First-principles data

r²SCAN+rVV10 gives one W atom on suspended single-layer 1H-MoSe2 containing one Mo vacancy (remark: this method missed its lab check) an adsorption energy at the most stable site, relative to the isolated atom (positive = bound) of 14.09 eV, a most favorable site energy measured from bulk tungsten of -5.73 eV and a most favourable site energy, adatom on the perfect sheet taken as zero of -12.50 eV.
HSE06+rVV10 on r²SCAN+rVV10 geometries gives Li/InSe monolayer with one upper-face Se monovacancy (one Li atom, no substrate) (remark: the same calculation in r2SCAN+rVV10 missed its lab check) an adsorption energy at the most stable site, relative to the isolated atom (positive = bound) of 2.37 eV, a relative energy of the permeation transition state (reference: isolated atom) of -1.20 eV, a most favourable site energy, adatom on the perfect sheet taken as zero of -0.84 eV and an ETS for penetration vs. adatom on the pristine sheet of 0.33 eV.
PBEsol on rescaled r²SCAN geometries predicts that an interstitial hydrogen atom paired with a substitutional sulfur atom on the copper site in copper (Cu) (space group #225) (108-site supercell, 2.49 Å apart, sharing no host neighbours, H beside 5 Cu) (remark: not checked against measurements) has an E_bind (> 0 attractive, < 0 repulsive) of -0.074 eV.
RPBE on r²SCAN+rVV10 geometries predicts that Ta/GaSe monolayer with one upper-face Se monovacancy (one Ta atom, no substrate) (remark: the same calculation in r2SCAN+rVV10 missed its lab check; the atom pulls one of the sheet's from its place) has an adsorption energy at the most stable site, relative to the isolated atom (positive = bound) of 5.83 eV, a relative energy of the permeation transition state (reference: isolated atom) of -3.86 eV, a most favourable site energy, adatom on the perfect sheet taken as zero of -4.93 eV and an ETS for penetration vs. adatom on the pristine sheet of -2.96 eV.
RPBE on r²SCAN+rVV10 geometries predicts that one Ga atom on free-standing monolayer 1T-TiS2 with one S vacancy in the upper face (remark: the same calculation in r2SCAN+rVV10 missed its lab check) has an adsorption energy at the most stable site, relative to the isolated atom (positive = bound) of 2.43 eV, a relative energy of the permeation transition state (reference: isolated atom) of -0.04 eV, a most favourable site energy, adatom on the perfect sheet taken as zero of 0.05 eV and an ETS for penetration vs. adatom on the pristine sheet of 2.43 eV.
r²SCAN+rVV10 gives one V atom on suspended single-layer 1H-WSe2 containing one W vacancy (remark: this method missed its lab check) an adsorption energy at the most stable site, relative to the isolated atom (positive = bound) of 10.72 eV, a relative energy of the permeation transition state (reference: isolated atom) of -4.75 eV, a most favorable site energy measured from bulk vanadium of -5.80 eV, an energy relative to bulk V at the transition state for passing through of 0.16 eV, a most favourable site energy, adatom on the perfect sheet taken as zero of -9.17 eV and an ETS for penetration vs. adatom on the pristine sheet of -3.21 eV.
HSE06+rVV10 on r²SCAN+rVV10 geometries predicts that single Zn atom on freestanding h-BN monolayer with a 21.8° tilt grain boundary of pentagon-heptagon (5-7) pairs containing N-N bonds (remark: the same calculation in r2SCAN+rVV10 missed its lab check) has an adsorption energy at the most stable site, relative to the isolated atom (positive = bound) of 0.18 eV, a relative energy of the permeation transition state (reference: isolated atom) of 3.13 eV, a most favourable site energy, adatom on the perfect sheet taken as zero of -0.04 eV and an ETS for penetration vs. adatom on the pristine sheet of 3.27 eV.
r²SCAN+rVV10 predicts that individual Mo atom on a substrate-free, vacancy-free h-BN single layer (remark: this method missed its lab check) has an adsorption energy at the most stable site, relative to the isolated atom (positive = bound) of 0.25 eV, a relative energy of the permeation transition state (reference: isolated atom) of 5.56 eV, a most favorable site energy measured from bulk molybdenum of 5.74 eV and an energy relative to bulk Mo at the transition state for passing through of 11.55 eV.
RPBE on r²SCAN+rVV10 geometries predicts that lone chromium adatom on suspended monolayer 1H-WSe2 with one W and three of its coordinating Se atoms missing, cut from the upper surface (remark: the same calculation in r2SCAN+rVV10 missed its lab check) has an adsorption energy at the most stable site, relative to the isolated atom (positive = bound) of 4.02 eV, a relative energy of the permeation transition state (reference: isolated atom) of -3.85 eV, a most favourable site energy, adatom on the perfect sheet taken as zero of -3.62 eV and an ETS for penetration vs. adatom on the pristine sheet of -3.45 eV.
r²SCAN+rVV10 gives a single Ag atom on free-standing graphene with a single C vacancy (biaxial tension, 6%) (remark: this method missed its lab check) an adsorption energy at the most stable site, relative to the isolated atom (positive = bound) of 3.14 eV, a relative energy of the permeation transition state (reference: isolated atom) of -1.94 eV, a most favorable site energy measured from bulk silver of 0.02 eV, an energy relative to bulk Ag at the transition state for passing through of 1.23 eV, a most favourable site energy, adatom on the perfect sheet taken as zero of -2.78 eV and an ETS for penetration vs. adatom on the pristine sheet of -1.58 eV.
r²SCAN+rVV10 predicts that Pd/1H-MoS2 monolayer with one upper-face S monovacancy (one Pd atom, no substrate) (remark: this method missed its lab check) has an adsorption energy at the most stable site, relative to the isolated atom (positive = bound) of 4.55 eV, a relative energy of the permeation transition state (reference: isolated atom) of 1.52 eV, a most favorable site energy measured from bulk palladium of -0.11 eV, an energy relative to bulk Pd at the transition state for passing through of 5.96 eV, a most favourable site energy, adatom on the perfect sheet taken as zero of -1.90 eV and an ETS for penetration vs. adatom on the pristine sheet of 4.17 eV.
r²SCAN gives the substitutional-interstitial Si-N pair (Si on the Al site) in aluminum (Al) (space group #225) (108-site supercell, 3.34 Å apart, sharing 2 host neighbours, N beside 4 Al) (remark: not checked against measurements) an E_bind (> 0 attractive, < 0 repulsive) of 0.068 eV.